First-principles data

formula & expt. & method & remark & n-type Schottky barrier [eV] & p-type Schottky barrier [eV] \\
\hline
NbN–GaAs(110) interface & NbN on GaAs: Schottky barrier for electrons = 0.73 eV (n-type, after 800 C 10 s anneal, I-V) & r²SCAN with HSE06 band edges & this method failed a lab check: a barrier's change between two contacts on one III–V crystal; this method failed a lab check: a barrier's change between two nitrides or other such compounds on Si or Ge & 0.74 & 0.49 \\